First-principles data

| Formula | Symmetry | Case | experiment | Theory | Result |
|---|---|---|---|---|---|
| NiPbBi2 | Pnma | - | - | DFT (r2SCAN) | D_calc 10.49 g/cm3; ΔE vs. competing phases -23 meV/atom; cohesion energy 3.04 eV/atom; DOS at the Fermi level 0.38 per eV per atom |
| Al₃S₄Cl | C2 | - | - | DFT (r2SCAN) | D_calc 2.24 g/cm3; ΔE vs. competing phases 58 meV/atom; cohesion energy 4.27 eV/atom |
| Y₂Mg₁₀CuSi (yttrium magnesium copper silicide) | P4/nmm | - | - | DFT (r2SCAN) | D_calc 2.75 g/cm3; ΔE vs. competing phases 73 meV/atom; cohesion energy 2.56 eV/atom; DOS at the Fermi level 0.50 per eV per atom |
| Ni₂Pt₃ intermetallic | R3̄m | - | - | DFT (r2SCAN) | D_calc 16.82 g/cm3; cohesion energy 5.32 eV/atom; DOS at the Fermi level 0.865 per eV per atom |
| Ir2As | Fm-3m | - | - | r²SCAN+rVV10 | D_calc 16.38 g/cm3; ΔE vs. competing phases 251 meV/atom; cohesion energy 6.11 eV/atom; DOS at the Fermi level 0.27 per eV per atom |
| K3Yb2(PO4)3 | Ia-3d | - | - | DFT (r2SCAN) | D_calc 4.68 g/cm3; ΔE vs. competing phases 64 meV/atom; cohesion energy 5.32 eV/atom |
| CoRu₃Si₄ (cobalt ruthenium silicide) | Im3̄m | - | - | DFT (r2SCAN) | D_calc 8.16 g/cm3; ΔE vs. competing phases 109 meV/atom; cohesion energy 5.79 eV/atom; DOS at the Fermi level 0.29 per eV per atom |
| Co₁₂HgSi₁₆O₄₁Cl₈ | Cm | - | - | r²SCAN+U+rVV10 | D_calc 3.68 g/cm3; ΔE vs. competing phases 26 meV/atom |
| Ni₂Zn₃Ga intermetallic | P3̄m1 | - | - | DFT (r2SCAN) | D_calc 8.55 g/cm3; ΔE vs. competing phases 84 meV/atom; cohesion energy 2.96 eV/atom; DOS at the Fermi level 0.30 per eV per atom |
| Er₈Os₅Cu₃ intermetallic | P4/mmm | - | - | DFT (r2SCAN) | D_calc 13.46 g/cm3; ΔE vs. competing phases 51 meV/atom; DOS at the Fermi level 0.40 per eV per atom |
| Ti₇In₂Ga₂B₈ (titanium indium gallium boride) | Pmn2₁ | - | - | DFT (r2SCAN) | D_calc 5.65 g/cm3; ΔE vs. competing phases 39 meV/atom; cohesion energy 5.70 eV/atom; DOS at the Fermi level 0.30 per eV per atom |
| Zr₅As₃O | P6₃/mcm | - | - | DFT-PBEsol | D_calc 7.74 g/cm3; ΔE vs. competing phases 31 meV/atom; DOS at the Fermi level 0.40 per eV per atom |
| K₂Ni₉In₂Sn₅ intermetallic | P3̄m1 | - | - | r²SCAN+rVV10 | D_calc 7.07 g/cm3; ΔE vs. competing phases 67 meV/atom; cohesion energy 3.98 eV/atom; DOS at the Fermi level 0.65 per eV per atom |
| Sn₈W₈O₃₃ (tin tungsten oxide) | P1 | - | - | r²SCAN+U | D_calc 7.36 g/cm3; ΔE vs. competing phases 43 meV/atom |
| KGaO2 | Pbca | - | density = 3.78 g/cm³ | DFT (r2SCAN) | D_calc 3.89 g/cm3; ΔE vs. competing phases -128 meV/atom; cohesion energy 4.39 eV/atom |
| Re₅Fe₂Al₃Sb₂ (rhenium iron aluminum antimonide) | I4mm | - | - | DFT (r2SCAN) | D_calc 11.53 g/cm3; ΔE vs. competing phases 173 meV/atom; cohesion energy 5.29 eV/atom; DOS at the Fermi level 0.45 per eV per atom |
| NaAgSc₆I₁₂ (sodium silver scandium iodide) | R3̄ | - | - | r²SCAN+rVV10 | D_calc 4.80 g/cm3; ΔE vs. competing phases 31 meV/atom; cohesion energy 3.57 eV/atom |
| Zn2P2Se6 | C2/m | - | - | vdW-DF3-opt2 | D_calc 4.84 g/cm3; ΔE vs. competing phases 17 meV/atom |
| KSc3S5 | Pnma | - | - | r²SCAN+rVV10 | D_calc 2.70 g/cm3; cohesion energy 5.34 eV/atom |
| Sr16PdZr7O32 | P2/m | no spin | - | r²SCAN0 | D_calc 5.26 g/cm3 |
| Fe3V2O8(AsO4) | Cmcm | - | - | r²SCAN+U | D_calc 4.18 g/cm3; ΔE vs. competing phases 5 meV/atom |
| SrZnHf₂O₆ (strontium zinc hafnium oxide) | R3̄ | - | - | DFT (r2SCAN) | D_calc 7.68 g/cm3; ΔE vs. competing phases 115 meV/atom; cohesion energy 6.48 eV/atom |
| GdPaO4 | Pmmn | - | - | DFT (r2SCAN) | D_calc 9.46 g/cm3; ΔE vs. competing phases 15 meV/atom; cohesion energy 7.58 eV/atom |
| MgNi3Cu2 | R3m | - | - | DFT (r2SCAN) | D_calc 7.42 g/cm3; ΔE vs. competing phases 106 meV/atom; cohesion energy 3.89 eV/atom; DOS at the Fermi level 0.73 per eV per atom |
| Cs₂Cd₂O₃ (cesium cadmium oxide) | C2/m | - | - | DFT (r2SCAN) | D_calc 5.94 g/cm3; cohesion energy 2.96 eV/atom |
| orthorhombic perovskite cesium lead trichloride | - | - | density = 4.24 g/cm³ (orthorhombic, 298 K) | r²SCAN+rVV10 | D_calc 4.29 g/cm3; ΔE vs. competing phases 10 meV/atom; cohesion energy 3.39 eV/atom |
| K2PtAg3 | P63/mmc | - | - | r²SCAN+rVV10 | D_calc 7.50 g/cm3; ΔE vs. competing phases 55 meV/atom; cohesion energy 2.93 eV/atom; DOS at the Fermi level 0.19 per eV per atom |
| AlZnBaKTe₄ | I222 | - | - | r²SCAN+rVV10 | D_calc 5.18 g/cm3; ΔE vs. competing phases 35 meV/atom; cohesion energy 3.43 eV/atom |
| H₄OCdCl₂BrF | C2/m | - | - | r²SCAN+rVV10 | D_calc 3.16 g/cm3; ΔE vs. competing phases 27 meV/atom; cohesion energy 3.02 eV/atom |
| Li₇Zn₂P (lithium zinc phosphide) | R3m | - | - | DFT-PBEsol | D_calc 2.48 g/cm3; ΔE vs. competing phases 40 meV/atom; DOS at the Fermi level 0.28 per eV per atom |
| YLa₄ON₄ | R3̄m | - | - | r²SCAN+rVV10 | D_calc 6.87 g/cm3; ΔE vs. competing phases 27 meV/atom; cohesion energy 6.34 eV/atom; DOS at the Fermi level 0.19 per eV per atom |
| LiLaPd6B | F-43m | - | - | DFT-PBEsol | D_calc 9.60 g/cm3; ΔE vs. competing phases -40 meV/atom; DOS at the Fermi level 0.18 per eV per atom |